Relaxed structures from a DFT study of As on Si's site next to vanadium (V, which isn't a vacancy) on Si's site in SiC (P63mc)

They can include metastable forms and reference structures, such as a clean host or a free molecule. Learned potentials proposed many of the starting structures, and made any amorphous part.

A periodic cell (AsC200Si198V, net moment 2 μB), relaxed in HSE06:
400
Lattice="15.3638 0 0 -7.6819 13.3055 0 0 0 20.1123" pbc="T T T"
Si 3.072 0 -0.001
Si 6.145 0.001 -0.001
Si 9.219 0.001 0
Si -1.538 2.661 0.018
Si -1.537 7.983 -0.001
Si 7.681 7.983 -0.002
Si -3.074 10.644 -0.001
Si 0 10.645 -0.001
C 3.073 0 1.886
C 6.145 0.001 1.885
C 9.218 0 1.886
C 1.546 2.665 1.871
C 4.612 2.663 1.882
C 7.679 2.663 1.882
C 10.743 2.666 1.87
C 13.826 2.661 1.919
C 0.008 5.33 1.871
C 3.075 5.324 1.883
C 6.145 5.323 1.884
C 9.216 5.324 1.883
C 12.281 5.33 1.87
C -1.537 7.984 1.886
C 1.539 7.985 1.882
C 4.609 7.983 1.884
C 7.681 7.983 1.884
C 10.752 7.985 1.882
C -3.073 10.644 1.885
C 0 10.645 1.885
C 3.072 10.642 1.882
C 6.145 10.643 1.883
C 9.218 10.642 1.882
C 4.607 13.294 1.87
C 7.683 13.294 1.87
Si 0.026 1.757 2.508
Si 3.078 1.775 2.51
Si 6.146 1.776 2.512
Si 9.214 1.777 2.514
Si 12.26 1.757 2.51
Si 1.536 4.435 2.503
Si 4.61 4.436 2.511
Si 7.681 4.436 2.512
Si 10.755 4.435 2.51
Si -1.539 4.467 2.508
Si -3.078 7.098 2.514
Si 0.003 7.1 2.51
Si 3.074 7.097 2.511
Si 6.146 7.097 2.512
Si 9.217 7.097 2.512
Si -4.611 9.757 2.513
Si -1.537 9.758 2.513
Si 1.538 9.758 2.512
Si 4.609 9.757 2.512
Si 7.681 9.757 2.512
Si -6.147 12.414 2.514
Si -3.073 12.418 2.513
Si 0 12.419 2.514
Si 3.072 12.414 2.514
Si 6.144 12.419 2.51
C 0.129 1.697 4.352
C 12.154 1.695 4.352
C 3.104 1.774 4.406
C 6.145 1.774 4.405
C 9.188 1.775 4.406
C 1.538 4.437 4.402
C 4.611 4.437 4.406
C 7.679 4.437 4.406
C 10.753 4.436 4.404
C -1.539 4.586 4.353
C -3.089 7.121 4.406
C 0.016 7.124 4.406
C 3.075 7.098 4.406
C 6.145 7.097 4.405
C 9.215 7.098 4.406
C -4.609 9.758 4.405
C -1.537 9.761 4.405
C 1.536 9.758 4.405
C 4.609 9.755 4.406
C 7.681 9.755 4.406
C -6.133 12.393 4.406
C -3.07 12.417 4.405
C -0.003 12.417 4.406
C 3.058 12.392 4.406
C 6.145 12.417 4.404
V 13.821 2.657 4.911
Si 6.146 0 5.024
Si 9.216 -0.001 5.022
Si 1.556 2.647 4.989
Si 10.735 2.65 5.018
Si 4.621 2.663 5.024
Si 7.673 2.662 5.026
Si -3.076 5.344 5.017
Si -0.003 5.347 4.989
Si 3.074 5.324 5.02
Si 6.147 5.324 5.025
Si 9.219 5.322 5.023
Si -1.539 7.988 5.02
Si 1.543 7.994 5.024
Si 4.611 7.984 5.025
Si 7.681 7.983 5.025
Si 10.748 7.991 5.026
Si -3.074 10.644 5.024
Si 0 10.645 5.024
Si 3.069 10.637 5.026
Si 6.145 10.646 5.023
Si 9.222 10.635 5.026
Si -7.665 13.293 5.017
Si -4.607 13.301 5.02
Si 4.589 13.294 5.017
C 3.076 0 6.911
C 6.146 0.001 6.913
C 9.218 0 6.912
C 1.566 2.646 6.902
C 4.613 2.661 6.914
C 7.68 2.662 6.915
C 10.75 2.66 6.913
C -3.076 5.326 6.915
C 3.073 5.323 6.914
C 6.145 5.323 6.914
C 9.217 5.323 6.913
C 0.002 5.357 6.902
C -4.612 7.985 6.915
C -1.536 7.987 6.911
C 1.538 7.988 6.914
C 4.609 7.984 6.914
C 7.681 7.983 6.914
C -6.146 10.642 6.915
C -3.072 10.645 6.912
C 0 10.645 6.913
C 3.072 10.642 6.915
C 6.145 10.644 6.913
C -7.681 13.301 6.915
C 4.606 13.303 6.913
C 13.798 2.644 6.983
Si 1.539 0.861 7.546
Si 4.612 0.886 7.542
Si 7.683 0.888 7.541
Si 10.755 0.888 7.541
As -0.011 3.542 7.546
Si 6.15 3.55 7.544
Si 9.217 3.548 7.542
Si 3.097 3.556 7.548
Si -1.558 6.225 7.546
Si 1.555 6.227 7.548
Si 4.614 6.213 7.542
Si 7.683 6.21 7.541
Si 10.751 6.212 7.543
Si -3.076 8.873 7.541
Si 0 8.874 7.542
Si 3.076 8.874 7.544
Si 6.146 8.871 7.541
Si 9.217 8.87 7.544
Si -4.609 11.528 7.541
Si -1.536 11.532 7.541
Si 1.537 11.533 7.541
Si 4.608 11.531 7.542
Si 7.682 11.527 7.543
Si 13.823 0.87 7.551
Si 12.274 3.553 7.551
C 1.535 0.887 9.437
C 4.609 0.887 9.435
C 7.682 0.888 9.434
C 10.755 0.888 9.436
C 13.828 0.875 9.448
C 3.075 3.55 9.437
C 6.146 3.549 9.436
C 9.216 3.549 9.435
C 12.281 3.555 9.448
C -1.538 6.209 9.437
C 1.539 6.211 9.437
C 4.609 6.21 9.435
C 7.681 6.21 9.434
C 10.753 6.211 9.436
C -3.073 8.871 9.434
C 0 8.871 9.435
C 3.073 8.871 9.436
C 6.145 8.87 9.434
C 9.217 8.87 9.436
C -4.609 11.531 9.434
C -1.537 11.532 9.433
C 1.536 11.532 9.434
C 4.608 11.529 9.435
C 7.682 11.529 9.436
C 0.01 3.554 9.483
Si 6.147 0 10.056
Si 9.218 0.001 10.056
Si 13.805 2.648 10.066
Si 1.559 2.65 10.075
Si 4.615 2.66 10.059
Si 7.682 2.661 10.056
Si 10.748 2.661 10.061
Si 0.001 5.348 10.075
Si 3.077 5.325 10.061
Si 6.147 5.323 10.057
Si 9.217 5.323 10.057
Si 12.284 5.325 10.064
Si -4.611 7.984 10.057
Si -1.538 7.988 10.058
Si 1.537 7.99 10.059
Si 4.61 7.985 10.057
Si 7.681 7.984 10.056
Si -6.146 10.643 10.057
Si -3.072 10.645 10.056
Si 0 10.647 10.056
Si 3.072 10.645 10.056
Si 6.145 10.644 10.057
Si -4.606 13.303 10.058
Si 4.605 13.3 10.061
Si 7.68 13.299 10.064
C 0.002 -0.001 11.947
C 3.073 0 11.943
C 6.145 0 11.941
C 9.218 0 11.942
C 12.289 -0.001 11.946
C -1.536 2.662 11.946
C 1.538 2.661 11.95
C 4.609 2.661 11.943
C 7.681 2.661 11.942
C 10.753 2.661 11.946
C -3.073 5.325 11.947
C 0 5.324 11.95
C 3.073 5.323 11.944
C 6.145 5.323 11.942
C 9.218 5.323 11.942
C -4.609 7.984 11.942
C -1.537 7.984 11.943
C 1.536 7.984 11.943
C 4.609 7.984 11.942
C 7.682 7.984 11.942
C -6.145 10.645 11.942
C -3.073 10.645 11.941
C 0 10.645 11.941
C 3.072 10.645 11.942
C 6.145 10.645 11.942
Si -0.001 1.771 12.576
Si 3.077 1.772 12.577
Si 6.147 1.774 12.572
Si 9.217 1.773 12.573
Si 12.288 1.773 12.575
Si -1.54 4.437 12.576
Si 1.539 4.437 12.577
Si 4.611 4.435 12.572
Si 7.682 4.435 12.571
Si 10.753 4.435 12.574
Si -3.074 7.099 12.574
Si -0.001 7.101 12.577
Si 3.073 7.098 12.572
Si 6.146 7.097 12.571
Si 9.218 7.097 12.571
Si -4.609 9.758 12.571
Si -1.537 9.759 12.572
Si 1.536 9.759 12.572
Si 4.609 9.758 12.571
Si 7.682 9.757 12.571
Si -6.145 12.417 12.574
Si -3.072 12.418 12.572
Si 0 12.419 12.571
Si 3.071 12.418 12.573
Si 6.144 12.418 12.574
C 0 1.774 14.464
C 3.073 1.774 14.465
C 6.145 1.774 14.462
C 9.218 1.774 14.464
C 12.291 1.774 14.464
C -1.537 4.435 14.464
C 1.536 4.436 14.464
C 4.609 4.435 14.462
C 7.681 4.435 14.462
C 10.754 4.436 14.463
C -3.073 7.097 14.464
C -0.001 7.097 14.465
C 3.072 7.097 14.462
C 6.145 7.097 14.462
C 9.218 7.097 14.462
C -4.609 9.758 14.462
C -1.537 9.758 14.462
C 1.536 9.758 14.462
C 4.608 9.758 14.462
C 7.682 9.758 14.462
C -6.145 12.419 14.464
C -3.073 12.419 14.462
C -0.001 12.419 14.462
C 3.072 12.419 14.464
C 6.145 12.419 14.463
Si -0.001 -0.001 15.086
Si 3.073 -0.001 15.086
Si 6.145 0 15.085
Si 9.217 0 15.085
Si 12.291 0 15.086
Si -1.537 2.661 15.087
Si 1.536 2.661 15.087
Si 4.61 2.661 15.085
Si 7.681 2.661 15.084
Si 10.754 2.662 15.086
Si -3.074 5.323 15.086
Si -0.001 5.323 15.087
Si 3.074 5.323 15.084
Si 6.146 5.323 15.084
Si 9.217 5.323 15.083
Si -4.61 7.984 15.084
Si -1.537 7.985 15.086
Si 1.536 7.985 15.085
Si 4.609 7.984 15.084
Si 7.682 7.984 15.084
Si -6.145 10.644 15.084
Si -3.073 10.645 15.085
Si 0 10.645 15.085
Si 3.072 10.645 15.084
Si 6.145 10.644 15.083
C -0.001 0 16.97
C 3.073 0 16.97
C 6.145 0 16.97
C 9.217 0 16.969
C 12.291 0 16.97
C -1.537 2.661 16.97
C 1.536 2.662 16.971
C 4.609 2.661 16.968
C 7.681 2.661 16.968
C 10.754 2.662 16.97
C -3.073 5.322 16.97
C 0 5.322 16.971
C 3.073 5.323 16.967
C 6.145 5.323 16.968
C 9.217 5.323 16.967
C -4.61 7.984 16.968
C -1.537 7.984 16.97
C 1.536 7.984 16.968
C 4.609 7.984 16.968
C 7.681 7.984 16.968
C -6.145 10.644 16.968
C -3.073 10.645 16.97
C 0 10.645 16.97
C 3.072 10.644 16.968
C 6.145 10.644 16.967
Si 1.537 0.887 17.599
Si 4.609 0.887 17.599
Si 7.682 0.887 17.599
Si 10.754 0.887 17.599
Si 13.827 0.889 17.602
Si -0.002 3.547 17.602
Si 3.074 3.549 17.596
Si 6.145 3.549 17.598
Si 9.217 3.549 17.596
Si 12.292 3.548 17.602
Si -1.537 6.21 17.599
Si 1.537 6.21 17.596
Si 4.609 6.21 17.598
Si 7.681 6.21 17.598
Si 10.753 6.21 17.596
Si -3.073 8.871 17.599
Si 0 8.871 17.599
Si 3.073 8.871 17.598
Si 6.145 8.87 17.598
Si 9.218 8.87 17.598
Si -4.61 11.531 17.599
Si -1.537 11.532 17.599
Si 1.536 11.532 17.599
Si 4.609 11.53 17.596
Si 7.681 11.53 17.596
C 1.537 0.887 19.488
C 4.609 0.887 19.49
C 7.681 0.888 19.49
C 10.753 0.887 19.487
C 13.827 0.889 19.493
C -0.002 3.547 19.493
C 6.145 3.549 19.488
C 12.292 3.548 19.493
C 3.075 3.55 19.485
C 9.215 3.55 19.484
C -1.537 6.21 19.488
C 1.539 6.211 19.485
C 4.61 6.21 19.488
C 7.681 6.21 19.488
C 10.751 6.211 19.484
C -3.074 8.871 19.49
C 0 8.871 19.49
C 3.073 8.87 19.488
C 6.145 8.87 19.488
C 9.217 8.87 19.488
C -4.61 11.531 19.49
C -1.537 11.532 19.491
C 1.536 11.532 19.49
C 4.609 11.528 19.484
C 7.681 11.528 19.484
Si 1.54 2.663 20.106
Si 4.61 2.663 20.109
Si 7.681 2.663 20.11
Si 10.75 2.663 20.107
Si 0.003 5.325 20.106
Si 3.074 5.323 20.108
Si 6.145 5.323 20.11
Si 9.217 5.323 20.11
Si 12.286 5.325 20.106
Si 1.538 7.984 20.109
Si 4.609 7.984 20.11
Si 10.753 7.983 20.11
Si 3.073 10.644 20.11
Si 6.145 10.643 20.11
Si 9.217 10.643 20.11
Si 4.608 13.301 20.107
Si 7.682 13.301 20.106

A periodic cell (AsC200Si198V, charge +2), relaxed in DD-r2SCAN (15.1% exact exchange):
400
Lattice="15.3472 0 0 -7.6736 13.291 0 0 0 20.0951" pbc="T T T"
C 3.069 -0.001 1.883
C 6.139 0 1.883
C 9.208 0 1.883
C 1.537 2.659 1.883
C 4.605 2.659 1.883
C 7.673 2.659 1.883
C 10.739 2.66 1.882
C 13.811 2.658 1.889
C 0.002 5.319 1.883
C 3.07 5.317 1.882
C 6.139 5.317 1.883
C 9.207 5.317 1.882
C 12.274 5.318 1.882
C -4.605 7.975 1.883
C -1.536 7.975 1.883
C 1.535 7.975 1.883
C 4.604 7.975 1.883
C 7.673 7.975 1.883
C -6.139 10.632 1.883
C -3.07 10.633 1.883
C 0 10.633 1.883
C 3.069 10.632 1.883
C 6.138 10.632 1.882
C 4.603 13.287 1.882
C 7.673 13.287 1.882
Si 0.01 1.764 2.473
Si 3.077 1.769 2.502
Si 6.139 1.771 2.507
Si 9.202 1.77 2.506
Si 12.263 1.764 2.472
Si -1.537 4.443 2.472
Si 1.541 4.434 2.498
Si 4.607 4.431 2.507
Si 7.671 4.431 2.508
Si 10.736 4.434 2.504
Si -3.072 7.095 2.506
Si 0.001 7.097 2.502
Si 3.071 7.091 2.507
Si 6.139 7.089 2.509
Si 9.206 7.09 2.509
Si -4.604 9.747 2.508
Si -1.535 9.75 2.508
Si 1.534 9.748 2.507
Si 4.603 9.745 2.508
Si 7.674 9.745 2.509
Si -6.135 12.4 2.506
Si -3.067 12.404 2.508
Si -0.002 12.404 2.509
Si 3.064 12.401 2.506
Si 6.138 12.398 2.504
C 0.037 1.749 4.388
C 12.235 1.748 4.385
C 3.078 1.769 4.4
C 6.139 1.771 4.401
C 9.203 1.771 4.4
C 1.541 4.434 4.398
C 4.606 4.431 4.402
C 7.671 4.431 4.402
C 10.736 4.434 4.4
C -1.536 4.475 4.388
C -3.072 7.094 4.401
C 0.001 7.098 4.4
C 3.07 7.09 4.402
C 6.139 7.089 4.402
C 9.207 7.09 4.402
C -4.603 9.748 4.401
C -1.535 9.748 4.401
C 1.533 9.748 4.401
C 4.603 9.745 4.402
C 7.674 9.745 4.402
C -6.136 12.401 4.401
C -3.069 12.405 4.401
C -0.001 12.405 4.401
C 3.065 12.401 4.4
C 6.139 12.398 4.4
V 13.802 2.653 4.937
Si 6.139 -0.001 5.023
Si 1.567 2.671 5
Si 4.614 2.662 5.022
Si 7.667 2.662 5.024
Si 10.709 2.676 5.031
Si 0.026 5.338 5
Si 3.084 5.325 5.021
Si 6.14 5.32 5.023
Si 9.196 5.324 5.024
Si 12.245 5.336 5.03
Si -1.538 7.983 5.022
Si 1.543 7.982 5.022
Si 4.607 7.975 5.023
Si 7.672 7.974 5.023
Si 10.735 7.98 5.024
Si -3.069 10.633 5.022
Si -0.001 10.634 5.023
Si 3.069 10.626 5.024
Si 6.139 10.619 5.024
Si 9.209 10.624 5.024
Si -4.599 13.285 5.022
Si 1.53 13.288 5.024
Si 4.602 13.253 5.031
Si 7.674 13.254 5.03
C 3.073 -0.001 6.905
C 6.139 0 6.907
C 9.207 0 6.907
C 1.569 2.642 6.894
C 13.789 2.645 6.897
C 4.608 2.656 6.906
C 7.672 2.658 6.907
C 10.736 2.657 6.906
C -3.073 5.321 6.908
C 3.071 5.318 6.908
C 6.139 5.316 6.908
C 9.206 5.317 6.908
C 0.002 5.355 6.894
C -4.605 7.977 6.908
C -1.534 7.979 6.905
C 1.534 7.979 6.906
C 4.604 7.975 6.908
C 7.673 7.975 6.908
C -6.138 10.632 6.908
C -3.069 10.634 6.906
C 0 10.634 6.907
C 3.068 10.632 6.907
C 6.138 10.632 6.908
C -7.672 13.286 6.908
C 4.599 13.287 6.906
Si 13.807 0.839 7.544
Si 1.545 0.854 7.547
Si 4.61 0.883 7.541
Si 7.672 0.885 7.539
Si 10.734 0.881 7.541
Si 6.143 3.547 7.54
Si 9.195 3.548 7.542
As 0.016 3.554 7.538
Si 3.106 3.557 7.549
Si 12.234 3.564 7.544
Si -1.558 6.228 7.547
Si 1.564 6.228 7.549
Si 4.613 6.208 7.541
Si 7.671 6.205 7.54
Si 10.73 6.212 7.543
Si -3.073 8.866 7.539
Si 0 8.868 7.541
Si 3.074 8.864 7.54
Si 6.14 8.858 7.54
Si 9.206 8.86 7.54
Si -4.602 11.513 7.539
Si -1.534 11.519 7.539
Si 1.533 11.518 7.539
Si 4.601 11.506 7.542
Si 7.675 11.503 7.543
C 1.535 0.885 9.426
C 4.604 0.886 9.427
C 7.673 0.887 9.426
C 10.742 0.886 9.425
C 13.813 0.886 9.423
C 3.071 3.546 9.428
C 6.139 3.545 9.427
C 9.207 3.545 9.427
C 12.277 3.545 9.423
C -1.536 6.204 9.426
C 1.537 6.204 9.428
C 4.604 6.203 9.428
C 7.673 6.203 9.427
C 10.742 6.203 9.428
C -3.07 8.861 9.426
C 0 8.861 9.427
C 3.07 8.861 9.427
C 6.139 8.861 9.427
C 9.208 8.861 9.427
C -4.604 11.519 9.426
C -1.535 11.519 9.426
C 1.535 11.519 9.426
C 4.604 11.518 9.427
C 7.673 11.518 9.428
C 0.001 3.545 9.462
Si 6.141 -0.001 10.052
Si 1.562 2.644 10.067
Si 13.789 2.645 10.064
Si 4.612 2.655 10.054
Si 7.672 2.657 10.052
Si 10.734 2.655 10.053
Si 0.001 5.348 10.067
Si 3.076 5.32 10.058
Si 6.14 5.317 10.053
Si 9.205 5.318 10.053
Si 12.272 5.322 10.056
Si -4.606 7.978 10.053
Si -1.536 7.984 10.054
Si 1.536 7.984 10.054
Si 4.605 7.976 10.053
Si 7.673 7.975 10.052
Si -6.137 10.631 10.053
Si -3.068 10.634 10.052
Si -0.001 10.636 10.052
Si 3.067 10.633 10.052
Si 6.138 10.63 10.053
Si -4.597 13.286 10.054
Si 1.531 13.289 10.051
Si 4.596 13.285 10.053
Si 7.676 13.284 10.056
C -0.001 0 11.932
C 3.069 0 11.932
C 6.139 0 11.932
C 9.208 0 11.931
C 12.278 0.001 11.931
C -1.534 2.659 11.932
C 1.534 2.659 11.934
C 4.604 2.659 11.933
C 7.673 2.659 11.932
C 10.743 2.659 11.931
C -3.07 5.316 11.932
C 0 5.316 11.934
C 3.07 5.317 11.934
C 6.139 5.317 11.933
C 9.208 5.317 11.932
C -4.604 7.975 11.932
C -1.535 7.975 11.932
C 1.535 7.975 11.933
C 4.604 7.975 11.933
C 7.673 7.975 11.932
C -6.139 10.633 11.932
C -3.07 10.633 11.932
C 0 10.633 11.932
C 3.069 10.633 11.932
C 6.139 10.633 11.932
Si 0 1.769 12.565
Si 3.074 1.77 12.566
Si 6.14 1.771 12.564
Si 9.206 1.772 12.563
Si 12.273 1.77 12.565
Si -1.538 4.433 12.565
Si 1.538 4.433 12.566
Si 4.607 4.431 12.565
Si 7.673 4.431 12.563
Si 10.74 4.431 12.563
Si -3.071 7.091 12.564
Si 0 7.094 12.566
Si 3.071 7.091 12.565
Si 6.139 7.089 12.563
Si 9.207 7.089 12.563
Si -4.604 9.747 12.563
Si -1.535 9.749 12.563
Si 1.534 9.749 12.564
Si 4.604 9.747 12.563
Si 7.674 9.746 12.563
Si -6.138 12.403 12.564
Si -3.068 12.404 12.563
Si 0 12.405 12.563
Si 3.068 12.404 12.563
Si 6.138 12.403 12.563
C 0 1.773 14.45
C 9.208 1.772 14.45
C 12.278 1.773 14.45
C -1.535 4.43 14.45
C 3.069 12.405 14.45
C 3.069 1.772 14.451
C 6.139 1.772 14.451
C 1.534 4.431 14.451
C 4.604 4.431 14.451
C 7.673 4.431 14.451
C 10.743 4.431 14.45
C -3.07 7.089 14.45
C 0 7.089 14.451
C 3.069 7.089 14.451
C 6.139 7.089 14.451
C 9.208 7.089 14.451
C -4.604 9.747 14.451
C -1.535 9.747 14.451
C 1.534 9.747 14.451
C 4.604 9.747 14.451
C 7.673 9.747 14.451
C -6.139 12.405 14.45
C -3.07 12.405 14.451
C 0 12.405 14.45
C 6.139 12.405 14.45
Si 0 -0.001 15.071
Si 3.07 -0.001 15.072
Si 6.139 0 15.072
Si 9.208 0 15.071
Si 12.277 -0.001 15.071
Si -1.535 2.658 15.071
Si 1.535 2.658 15.072
Si 4.605 2.659 15.072
Si 7.673 2.659 15.071
Si 10.742 2.659 15.071
Si -3.071 5.317 15.071
Si 0 5.317 15.072
Si 3.071 5.317 15.072
Si 6.139 5.317 15.072
Si 9.207 5.317 15.071
Si -4.605 7.975 15.072
Si -1.536 7.976 15.072
Si 1.535 7.976 15.072
Si 4.605 7.975 15.072
Si 7.673 7.975 15.072
Si -6.139 10.632 15.072
Si -3.07 10.633 15.072
Si 0 10.633 15.072
Si 3.069 10.633 15.071
Si 6.139 10.632 15.071
C 0 0 16.955
C 3.069 0 16.955
C 6.139 0 16.955
C 9.208 0 16.955
C 12.277 0 16.955
C -1.535 2.658 16.955
C 1.535 2.658 16.955
C 4.604 2.658 16.955
C 7.673 2.658 16.955
C 10.743 2.658 16.955
C -3.07 5.317 16.955
C 0 5.317 16.955
C 3.069 5.317 16.956
C 6.139 5.317 16.955
C 9.208 5.317 16.955
C -4.604 7.975 16.955
C -1.535 7.975 16.955
C 1.534 7.975 16.955
C 4.604 7.975 16.955
C 7.673 7.975 16.955
C -6.139 10.633 16.955
C -3.07 10.633 16.955
C 0 10.633 16.955
C 3.069 10.633 16.955
C 6.139 10.633 16.955
Si 1.535 0.885 17.58
Si 4.605 0.886 17.582
Si 7.673 0.886 17.582
Si 10.742 0.886 17.58
Si 13.812 0.885 17.578
Si 0 3.545 17.578
Si 3.07 3.545 17.58
Si 6.139 3.545 17.582
Si 9.207 3.545 17.58
Si 12.276 3.545 17.578
Si -1.535 6.204 17.58
Si 1.535 6.204 17.58
Si 4.605 6.203 17.582
Si 7.673 6.203 17.582
Si 10.742 6.204 17.58
Si -3.07 8.861 17.582
Si 0 8.862 17.582
Si 3.07 8.861 17.582
Si 6.139 8.86 17.582
Si 9.208 8.861 17.582
Si -4.604 11.518 17.582
Si -1.535 11.519 17.582
Si 1.534 11.519 17.582
Si 4.604 11.518 17.58
Si 7.673 11.518 17.58
C 1.535 0.886 19.473
C 4.604 0.886 19.473
C 7.673 0.886 19.473
C 10.742 0.886 19.473
C 13.812 0.885 19.473
C 0 3.545 19.474
C 3.07 3.545 19.473
C 6.139 3.545 19.473
C 9.207 3.545 19.473
C 12.277 3.545 19.473
C -1.535 6.203 19.473
C 1.535 6.203 19.473
C 4.604 6.203 19.473
C 7.673 6.203 19.473
C 10.742 6.203 19.473
C -3.07 8.861 19.473
C 0 8.861 19.473
C 3.069 8.861 19.473
C 6.139 8.86 19.473
C 9.208 8.861 19.473
C -4.605 11.519 19.473
C -1.535 11.519 19.473
C 1.534 11.519 19.473
C 4.604 11.518 19.473
C 7.673 11.518 19.473
Si 6.139 -0.001 20.091
Si 9.206 -0.001 20.09
Si -1.536 2.658 20.076
Si 1.538 2.658 20.083
Si 4.606 2.658 20.089
Si 7.672 2.658 20.09
Si 10.739 2.658 20.083
Si -3.072 5.32 20.083
Si 0.001 5.32 20.083
Si 3.071 5.318 20.088
Si 6.139 5.317 20.091
Si 9.206 5.318 20.09
Si -4.605 7.976 20.09
Si -1.535 7.977 20.089
Si 1.535 7.977 20.089
Si 4.604 7.975 20.091
Si 7.673 7.975 20.091
Si -6.138 10.632 20.09
Si -3.069 10.633 20.091
Si -0.001 10.634 20.091
Si 3.068 10.632 20.09
Si 6.138 10.631 20.09
Si -7.673 13.288 20.083
Si -4.602 13.29 20.089
Si 4.602 13.288 20.083
